r2SCAN+D3(BJ)-ATM gives a neutral Ga vacancy defect in ordered Al0.5Ga0.5N (P-4m2) (32-atom supercell, elemental reference states) (remark: doubtful: the cell, or its vacuum, may be too small for this result) a formation energy E_f of 7.32 eV. HSE06@PBE predicts that cubic GaP has a theoretical band gap of 2.22 eV. Experimentally, it has a band gap of 2.25 eV (zincblende, indirect). LDA predicts that a neutral I interstitial in Rb2O6IBr (R3m) (30-atom cell) (remark: doubtful) has a total spin magnetic moment of the cell of 0.500 Bohr magnetons and a maximum site-projected spin moment of 0.125 Bohr magnetons. GGA-PBE predicts that a (001) slab of Pt2Mo-type VNi2 (thickness t = 11.3 Å) (remark: doubtful: it includes the strain energy of another functional's geometry) has a specific surface energy of 2.67 J m⁻². PET-OMat-S (machine-learned potential) predicts that Ga3As2N (Cmc2_1) has a volume of 18.8 Å³ per atom. rev-vdW-DF2 gives a 2D sheet of CoSnCl6 (R3) (layer number N = 1) a magnetization M of 0.38 Bohr magnetons per atom. GGA-PBEsol predicts that a neutral N vacancy in HfZrCN (R3m) (28-atom cell, from the pure elements) has a formation energy E_f of 3.28 eV. PBE+D3(BJ) predicts that a sheet of Pb3SnO4 (Pm) (2 layers) has a theoretical band gap of 1.63 eV.